According to optB88-vdW//rev-vdW-DF2, the reaction Rh(cod)(Cp)* → Rh(cod)* + (Cp)* on Rh(111) precovered with 5.1 O per nm² (1.57 nm² cell, cod: 1,5-cyclooctadiene) (remark: the same calculation in rev-vdW-DF2 missed its lab check on clean surfaces' barriers; the saddle is mainly another motion than the bond's breaking) has an Ea from the adsorbed reactant of 0.46 eV.

At the ωB97M-V//ωB97X-D3(BJ) level, the product complex for the gas-phase ligand-exchange reaction B(CH3)3 + AlCl3 → BCl(CH3)2 + Al(CH3)Cl2 (total electron spin 0) (remark: not checked against measurements) shows a relative enthalpy ΔH at 298 K (isolated reactants taken as zero) of -3.0 kJ/mol.

At the HSE06 on r²SCAN+rVV10 geometries level, Zr-doped antipolar orthorhombic Pbca HfO2 with 75% of the cation sites occupied by Zr (0 GPa, Zr24Hf8O64 quasirandom supercell, single configuration) (remark: not checked against measurements) shows an energy above the polar orthorhombic phase (Pca2_1) of -9.0 meV per formula unit.

At the LAK on r²SCAN geometries level, an O atom (bonded to 1 In, 1 Ga and 1 Zn; 3.27 Å from the defect) at interstitial H (charge -1; as H on metal; nearest metals Zn at 1.6 Å, Ga at 1.8 Å, In at 3.0 Å, In at 3.2 Å and Zn at 3.3 Å) in a-In–Ga–Zn–O with cation ratio In:Ga:Zn = 2:1:1 (remark: such values missed their lab check; a learned potential made the glass; usually not the lowest form at this charge) shows a ¹⁷O QCC (C_Q) of 4.35 MHz.